{"formula": "MnZn4Ga8", "sg": "No. 71", "xc": "MACE-MPA-0 (machine-learned potential)", "remark": "doubtful: the cell and its end members may not have kept one structure", "mixing enthalpy with respect to Im-3 MnGa12 and Im-3 MnZn12 [meV atom⁻¹]": -11.95}